DFT results

Crystal & Space group & System & measured & Method & Remark & Work function [eV] \\
\hline
zirconium silicon selenide (ZrSiSe) & P4/nmm, No. 129 & (101) slab, film thickness 13.2 Å & - & PBEsol & - & 5.04 \\
titanium vanadium oxide (TiVO$_{4}$) & I$\bar{4}$m2, No. 119 & (100) slab, film thickness 7.5 Å & - & PBEsol & - & 4.67 \\
tantalum tungsten sulfide (TaWS$_{4}$) & Cm, No. 8 & ultrathin sheet, 1L nanosheet & - & PBE+D3(BJ) & - & 5.77 \\
Ni2GeSi & P21/m & (010) surface, 3.4 Å film & - & LDA & - & 4.74 \\
epsilon-FeSi & P213 & (001) surface, 4.4 Å film & - & r²SCAN & doubtful & 4.58 \\
platinum(IV) selenide (PtSe$_{2}$) & - & substitutional antimony impurity at the platinum site in a sheet, 1 of 12 replaced & - & r²SCAN & doubtful: a missing or small moment may come from starting with too little spin, or none & 4.64 \\
Nb-Mo compound NbMo & I4$_{1}$/amd, No. 141 & (110) slab, film thickness 9.0 Å & - & LDA & - & 4.64 \\
iron monoboride (FeB) & Pnma, No. 62 & (001) slab, film thickness 7.9 Å & FeB (Pnma): work function 3.6 eV & PBE & - & 4.58 \\
B20 RuGe & P2$_{1}$3, No. 198 & (001) slab, film thickness 4.9 Å & - & PBE & - & 4.69 \\
ζ′-Ag$_{2}$Ga & - & (10$\bar{1}$0) slab, film thickness 20.3 Å & - & PBE & - & 4.45 \\
Ta-Ru-Ni-Al compound TaRuNiAl & P4mm, No. 99 & (110) slab, film thickness 4.3 Å & - & PBE & - & 4.48 \\
Ta-Nb-Al compound TaNbAl$_{6}$ & C2/m, No. 12 & (010) slab, film thickness 5.8 Å & - & optB88-vdW & - & 4.66 \\